Crystal, Symmetry, Theory, Remark, Result
LiY(BH4)4, P-42m, r²SCAN+rVV10, has imaginary modes, most imaginary phonon frequency -124 cm-1; highest phonon frequency 2590 cm-1
BaLa2TiN4, Cmcm, DFT (r2SCAN), has imaginary modes, most imaginary phonon frequency -57 cm-1; highest phonon frequency 789 cm-1; highest longitudinal phonon frequency at gamma 789 cm-1
BaCu(CO3)2, P-1, DFT (r2SCAN), has imaginary modes, most imaginary phonon frequency -15 cm-1; highest phonon frequency 1606 cm-1; highest longitudinal phonon frequency at gamma 1601 cm-1
Sr2La2CoW2O12, R-3m, r²SCAN+U, has imaginary modes, most imaginary phonon frequency -190 cm-1; highest phonon frequency 872 cm-1
BaHfV2O8, P-3m1, DFT (r2SCAN), has imaginary modes, most imaginary phonon frequency -39 cm-1; highest phonon frequency 1015 cm-1
Ag3Sc(AsO4)2, C2/m, DFT (r2SCAN), has imaginary modes, most imaginary phonon frequency -66 cm-1; highest phonon frequency 892 cm-1; highest longitudinal phonon frequency at gamma 889 cm-1
Sr2ScRuO6, Fm-3m, DFT (r2SCAN), has imaginary modes, most imaginary phonon frequency -123 cm-1; highest phonon frequency 836 cm-1
SrLaCuAlO5, Pbcm, DFT (r2SCAN), has imaginary modes, most imaginary phonon frequency -22 cm-1; highest phonon frequency 920 cm-1
Co2P2O7, P-1, r²SCAN+U, has imaginary modes, most imaginary phonon frequency -18 cm-1; highest phonon frequency 1224 cm-1; highest longitudinal phonon frequency at gamma 1224 cm-1
Sr2GaSbS5, Cmc21, DFT (r2SCAN), has imaginary modes, most imaginary phonon frequency -44 cm-1; highest phonon frequency 384 cm-1; highest longitudinal phonon frequency at gamma 384 cm-1
BaPdF6 (barium hexafluoropalladate(IV)), R-3m, DFT (r2SCAN), has imaginary modes, most imaginary phonon frequency -50 cm-1; highest phonon frequency 642 cm-1; highest longitudinal phonon frequency at gamma 636 cm-1
Zr5RuSb3, P63/mcm, DFT (r2SCAN), has imaginary modes, most imaginary phonon frequency -61 cm-1; highest phonon frequency 252 cm-1
double perovskite NaBa2ReO6, -, DFT (r2SCAN), has imaginary modes, most imaginary phonon frequency -54 cm-1; highest phonon frequency 837 cm-1
LaBiCu2O2Te2, P4mm, DFT (r2SCAN), has imaginary modes, most imaginary phonon frequency -21 cm-1
FeAu2F8, P21/c, r²SCAN+U, has imaginary modes, most imaginary phonon frequency -126 cm-1
WS2 (tungsten(IV) sulfide), P-6m2, r²SCAN+rVV10, has imaginary modes, most imaginary phonon frequency -16 cm-1; highest phonon frequency 442 cm-1